Computed values

amorphous SiO2 surface with an OH density of 4.1 nm⁻², reaction [C4H10O3P]* + Ru(tmm)(CO)3 → [C4H10O3P]Ru(tmm)(CO)2* + CO (Ru(tmm)(CO)3 = tricarbonyl(trimethylenemethane)ruthenium) at a full inhibitor layer of butylphosphonic acid (bound by BuPO3H2 + OH* → PC4H10O3* + H2O; 3.4 per nm²), less one molecule per cell,, lateral cell area 1.45 nm², under 10 Pa of gas / transition-state theory on ωB97M-V//r2SCAN+rVV10 (remark: not checked against measurements; an unconfirmed saddle; one patch of a glass that a learned potential made; the slab has a lower form; with estimated vibrations) / Arrhenius activation energy of the reaction from the adsorbed state (250 °C): 1.58 eV / log10 of the rate constant of the reaction from the adsorbed state in s⁻¹ (250 °C): -3.3 / log10 of the reverse rate constant in s⁻¹ (250 °C): 7.0 / log10 of the reaction probability per collision (250 °C): -14.1